Calculated properties

trigonal Zn2SSe (P3m1, No. 156), +0.5% isotropic strain within the (0001) plane by OFR2 => energy relative to the unstrained cell 0.132 meV/atom, mean in-plane stress, positive in tension 0.698 GPa